Computed values

1. Y4CoIn (space group C2/c): r2SCAN Y–Co nearest-neighbor distance 2.77 Å, Y–In nearest-neighbor distance 3.20 Å
2. C40H24S2 (space group P-1): r2SCAN+rVV10 shear modulus of elasticity 4.5 GPa, Young's modulus of elasticity 11.9 GPa, Poisson ratio (ν) 0.34, ρ_calc 1.43 g/cm³, inverse volume compressibility 11.5 GPa, universal elastic anisotropy index 2.9
3. Ag2SnV3S6 (space group P-62m), 119Sn Mössbauer resonance: r2SCAN Sn Mössbauer isomer shift with respect to CaSnO3 or SnO2 2.66 mm/s, Sn quadrupole splitting -0.87 mm/s, EFG tensor eigenvalue Vzz for Sn 10.5 ×10²¹ V/m², ηQ(Sn) 0.06
4. Ca2CoRu3Ge4 (space group P-4m2): r2SCAN plasma frequency 2.82 eV, root-mean-square Fermi velocity 3.06 ×10⁵ m/s, ρ0λ product 20.5 ×10⁻¹⁶ Ω m², lowest free-carrier plasma energy 2.62 eV, largest principal plasma frequency 2.92 eV, resistivity–mean free path product along the best axis 18.2 ×10⁻¹⁶ Ω m²
5. Nb2IrGa (space group Pmmm): r2SCAN heat of formation -0.50 eV per atom
6. Sc8As3Se4S (space group R-3m): r2SCAN interband ε2 at 3 eV 6.3, interband ε2 at 5 eV 9.2
7. VTe4O12 (space group P1): r2SCAN average spin moment per V atom including induced moments 1 μ_B
8. Li3BP2O8 (space group P-1): r2SCAN average QTAIM charge of Li 0.91 e, average QTAIM charge of B 2.46 e, average QTAIM charge of P 3.89 e, average QTAIM charge of O -1.62 e